Simulation summary

Formula; Symmetry; Theory; Remark; Result
Mg₁₆CoAl₁₂; Cm; r2SCAN; -; DOS at the Fermi level 0.35 per eV per atom
Ti4MnIn3; P4/mmm; r2SCAN; -; worst-axis ρ_0λ 53.6 ×10⁻¹⁶ Ω m²
RbEu₃F₁₀; Fm3̄m; r2SCAN; -; magnetic polarization J 1.01 T
YZr2Al; Cmcm; r2SCAN; -; "spectral width of the indefinite-permittivity range 0.00 eV; average interband dielectric loss factor ε″ over the 800–2500 nm band 44"
PuSb; P4/mmm; r2SCAN+rVV10; -; "average volume of plutonium atoms by Bader partitioning 23.1 Å^3; average volume of antimony atoms by Bader partitioning 31.1 Å^3"
FeSn₂(BO₃)₂; C2/m; r2SCAN+U+rVV10; -; elastic stiffness constant C46 4.8 GPa
Sr₄Pt₃Ge; Pmm2; r2SCAN; -; "shortest Pt–Ge distance 2.48 Å; first-neighbor distance r(Pt–Pt) 2.75 Å; shortest Sr–Pt distance 3.07 Å"
Ni₇ZnSb₂As₂; I4/mmm; r2SCAN; -; mean atomic volume 15.1 Å^3/atom
CoAl2Cr3S8; R3m; r2SCAN; -; "G 46.1 GPa; tensile modulus 119 GPa; transverse contraction ratio 0.29; theoretical density 3.55 g/cm^3; K 95.8 GPa; universal elastic anisotropy index 0.38"
Cr₄GeS₈; F4̄3m; r2SCAN; -; "elastic stiffness constant C11 106 GPa; elastic stiffness constant C12 42.1 GPa; elastic stiffness constant C44 46.4 GPa"
Ti₂NiRu; P4/mmm; r2SCAN; -; average interband dielectric loss factor ε″ over the 800–2500 nm band 35
Ta₂Nb₅Ru; Pbam; r2SCAN; -; "ε_2 at 0.5 eV excluding the intraband (Drude) term 79; ε_2 at 0.75 eV excluding the intraband (Drude) term 55; ε_2 at 1 eV excluding the intraband (Drude) term 39; ε_2 at 1.25 eV excluding the intraband (Drude) term 31; ε_2 at 1.5 eV excluding the intraband (Drude) term 25; ε_2 at 2 eV excluding the intraband (Drude) term 24"
RuSbO₄; I4₁md; r2SCAN; -; electron band mass 0.56 m₀
C₈H₈B₂F₄; P2₁/c; r2SCAN+rVV10; -; "B/G 2.61; compressional wave velocity 3.52 km/s; shear wave velocity 1.77 km/s; mean sound velocity v_m 1.99 km/s; Debye temperature θ_D 282 K; amorphous limit of the lattice thermal conductivity 0.89 W m⁻¹ K⁻¹"
ScNbGaC; P-6m2; r2SCAN; -; "L* 77; redness (a*) 1; yellowness (b*) 3; colour coordinate C* (CIELAB) 4"
KNa2CuBr4; Cmcm; r2SCAN+rVV10; -; "conduction-band density-of-states effective mass 0.35 m₀; conduction-band effective DOS at 300 K 5.2e+18 cm⁻³; E_CB2 − E_CB1 0.65 eV; hole effective mass 3.1 m₀; m_h* (DOS) 7.8 m₀; effective DOS N_v (T = 300 K) 5.5e+20 cm⁻³"
CaAg₃F₆; Cmmm; r2SCAN; elastically unstable; "elastic stiffness constant C44 14.4 GPa; elastic stiffness constant C55 -7.0 GPa; elastic stiffness constant C66 11.1 GPa"
TiTa4Mo; C2/m; r2SCAN; -; "ε_2 at 3 eV excluding the intraband (Drude) term 18; ε_2 at 5 eV excluding the intraband (Drude) term 16"
Pt₈InGa₂; C2/m; r2SCAN; -; "intensity reflection coefficient at 450 nm 54 %; intensity reflection coefficient at 550 nm 59 %; intensity reflection coefficient at 633 nm 61 %; intensity reflection coefficient at 650 nm 62 %"
Cs₃Y₂ScS₆; C2/m; r2SCAN+rVV10 shifted to the HSE06 gap; -; "RI (λ = 589 nm, ⊥ ab plane) 2.27; n (E ∥ a, λ = 589 nm) 2.34; b-axis refractive index at 589 nm 2.34"
NiPdP; P4/nmm; r2SCAN; -; "plasma frequency ω_p 4.42 eV; Fermi velocity v_F (rms) 4.03 ×10⁵ m/s; ρ_0λ product 10.7 ×10⁻¹⁶ Ω m²; ω_p,min 4.40 eV; maximum plasma energy ħω_p 4.43 eV; resistivity–mean free path product along the best axis 10.7 ×10⁻¹⁶ Ω m²"
TlMnTeO₆; P312; r2SCAN; -; "Tl 6s orbital occupancy per atom 1.3; centroid of the occupied Tl 6s PDOS (E_F = 0) -4.19 eV; Tl 6p orbital occupancy per atom 0.6; centroid of the occupied Tl 6p PDOS (E_F = 0) -4.88 eV; Mn 3d orbital occupancy per atom 4.8; centroid of the occupied Mn 3d PDOS (E_F = 0) -4.44 eV"
Pd5Pt2Zn; Pbam; r2SCAN; -; "V_zz(Zn) 0.68 ×10²¹ V/m²; EFG asymmetry parameter η at the Zn site 0.30; magnitude of e²qQ/h at the Zn site 2.00 MHz; max. NQR freq. (Zn) 0.591 MHz"
CdInPS; R3m; r2SCAN+rVV10 shifted to the HSE06 gap; -; "calculated E_onset − E_g 0.06 eV; photon energy at which the direct absorption coefficient reaches 10 μm⁻¹ 2.85 eV; direct absorption coefficient at 589 nm 4.1 per μm; ideal solar cell efficiency for a 0.5 μm thick absorber with direct absorption only 27.7 %"
C4H9ClN2; C2/c; r2SCAN+rVV10; -; "⟨q_Bader⟩(C) 0.28 e; ⟨q_Bader⟩(H) 0.26 e; ⟨q_Bader⟩(N) -1.34 e; ⟨q_Bader⟩(Cl) -0.78 e"
BaGd2Sc2O7; P42/mnm; r2SCAN; -; electron band mass 1.10 m₀
Eu₂TiSbO₇; Ima2; r2SCAN; -; DOS at the Fermi level 0.70 per eV per atom
CsPb₂CeCl₈; P2/m; r2SCAN+U; -; site-resolved magnetic moment (Ce) 0.99 Bohr magnetons
Sc₆Pd₅Ge; P2/m; r2SCAN; -; ΔH_f -0.89 eV atom⁻¹
Ca3Ag5F12; P-62m; r2SCAN; -; net spin moment 0.05 Bohr magnetons per atom
Ca₄AsNSe; I4mm; r2SCAN; -; "As 4s orbital occupancy per atom 1.8; normalized first moment of the occupied As 4s projected density of states about the VBM -9.45 eV; As 4p orbital occupancy per atom 5.0; normalized first moment of the occupied As 4p projected density of states about the VBM -1.31 eV; N 2p orbital occupancy per atom 4.9; normalized first moment of the occupied N 2p projected density of states about the VBM -1.34 eV"
SrZrN₂; R3̄m; r2SCAN; -; "pressure coefficient of the band gap dE_g/dP -8.2 meV/GPa; calculated band gap volume deformation potential 1.34 eV; calculated direct band gap deformation potential ∂E_g,dir/∂ln V 1.89 eV; K 162 GPa"